First-principles data

HSEsol run on MgCd₂ZnTe₄ [Cm, No. 8] (remark: doubtful: it includes the strain energy of another functional's geometry) finished: mixing enthalpy with respect to Cm Cd₃ZnTe₄ and Cm Mg₃ZnTe₄ = 0.376 meV/atom